First-principles data

formula & symmetry & case & functional & remark & result & measured \\
\hline
triclinic tungsten(VI) oxide & P1 & (001) in-plane biaxial strain of -1.5% & MACE-MPA-0 (machine-learned potential) & doubtful & strain-induced change in total energy 3.727 meV atom⁻¹; avg. in-plane stress (+ = tension) -2.458 GPa & - \\
orthorhombic lead sesquioxide & Cmcm & uniaxial [100] strain of +1% & GGA-PBEsol & - & unit-cell edge length a 3.385 angstrom; b-axis lattice constant 11.05 angstrom; unit cell dimension c 8.141 angstrom; crystal density 10.09 g/cc; average nearest-neighbor distance 2.249 angstrom; min. Pb–1NN distance 2.208 angstrom & unstrained Pb2O3 (monoclinic, P21/c): density 9.95 g/cm³ \\
tetragonal VTiHf$_{2}$N$_{4}$ & P4mm & external pressure of 4 GPa & GGA-PBEsol & - & D(E) averaged from about 0.2 eV below to about 0.2 eV above E$_{F}$ 0.484 states/eV per atom & - \\
cubic AlInO$_{3}$ & Pm$\bar{3}$m & - & r²SCAN+rVV10 & - & VRH Poisson's ratio 0.284; longitudinal wave velocity of the polycrystalline aggregate 7.388 km s⁻¹; transverse elastic wave velocity in the polycrystal 4.058 km s⁻¹; Θ$_{D}$ (elastic) 629.8 K & - \\
ScSbSeTe$_{2}$ & - & two-dimensional structure & r²SCAN & doubtful & electron affinity 3.2 eV & - \\
orthorhombic Ag$_{7}$Ni & Cmmm & - & PET-OMat-S (machine-learned potential) & - & Voigt–Reuss–Hill shear modulus 24.78 GPa; aggregate Young's modulus Y (VRH) 68.58 GPa & - \\
cubic HgLi$_{3}$ & Fm$\bar{3}$m & under biaxial strain of +1.6% in the (110) plane, other dimensions fixed & MACE-MPA-0 (machine-learned potential) & - & strain-induced change in total energy 1.529 meV atom⁻¹; avg. in-plane stress (+ = tension) 0.840 GPa & - \\
Pb2Nb2O7 & Fd-3m & - & GGA-PBE & - & V/N 14 Å³/atom & - \\
WC-type niobium mononitride & P$\bar{6}$m2 & external pressure of 9 GPa & r²SCAN & - & unit-cell edge length a 2.926 angstrom; unit cell dimension c 2.855 angstrom; crystal density 8.388 g/cc; average nearest-neighbor distance 2.212 angstrom; min. N–1NN distance 2.212 angstrom; d$_{max}$ from N to its first coordination shell 2.212 angstrom & NbN (WC type, P-6m2) at ambient pressure: a = 2.95 Å (Nb-rich limit of homogeneity range); NbN (fcc, Fm-3m) at ambient pressure: density 8.47 g/cm³ \\
SnTiN2 & R-3m & at 15 GPa & r²SCAN & - & mean carrier speed at the Fermi energy 2.701 10⁵ m/s & - \\
rhombohedral Zr$_{2}$Si$_{3}$C$_{3}$Sn$_{2}$ & R3m & - & r²SCAN & - & D(E) averaged from about 0.2 eV below to about 0.2 eV above E$_{F}$ 0.444 states/eV per atom & - \\
orthorhombic FeCrBP & Pmn2$_{1}$ & - & PBE+D2 & - & D(E) averaged from about 0.2 eV below to about 0.2 eV above E$_{F}$ 0.571 states/eV per atom; near-E$_{F}$ spin polarization -33.87 %; maximum local spin moment 1.147 μ_B & - \\